formula  case  method  remark  binding energy E_b of the hafnium 4f7/2 level with respect to the vacuum level of the surface without adsorbates (calibrated to one measured line) [eV]
bare (-111) surface of monoclinic HfO2  surface Hf atom (bonded to 6 O and H; 1.4 Å below the adsorbate-free surface's top heavy atom) beside intact adsorbed SiH2(NHtBu)2, adsorbate coverage of 0.76 per nm²  HSE06 ΔSCF on r2SCAN+rVV10 geometries  its lab check passed, but had no case like this; its calibration, in a metal, may not carry over; at best metastable, as a reacted form is lower; less sure for a transition metal in a compound  21.60
β-Si3N4(0001) surface with 6.0 NH2 and 6.0 NH groups per nm²  Hf atom (in a molecule with no bond to the surface; bonded to 2 Cl and 10 C) of intact adsorbed HfCp2Cl2, adsorbate coverage of 0.67 per nm²  PBEsol ΔSCF on r2SCAN+rVV10 geometries  its lab check passed, but had no case like this; its calibration, in a metal, may not carry over; less sure for a transition metal in a compound  20.78